Calculated properties

C (No. 227), (Si_C + B_C) complex, charge 0, spin 1/2, about C3v symmetry, nucleus: C with 3 C at 1.52 to 1.53 Å and 1 Si at 1.73 Å, 2.9 Å from the atom with the most spin, mean of 3 alike by PBEsol on HSE06 geometries → ¹³C isotropic hyperfine parameter a_iso 4.09 MHz, axial component b of the carbon-13 hyperfine tensor (A∥ = a + 2b) 3.21 MHz, integrated spin magnetization in the atom's Voronoi volume 0.022 electrons
3C-SiC (F-43m), B on C's site next to B on C's site, 3C polytype, charge -1, spin 1/2, about C2v symmetry, nucleus: C with 4 Si at 1.87 to 1.90 Å, 3.11 Å from the atom with the most spin, mean of 4 alike by HSE06 → ¹³C isotropic hyperfine parameter a_iso 1.63 MHz, axial component b of the carbon-13 hyperfine tensor (A∥ = a + 2b) 1.04 MHz, integrated spin magnetization in the atom's Voronoi volume 0.008 electrons, local p-channel spin population (PAW-sphere projection) 0.005 electrons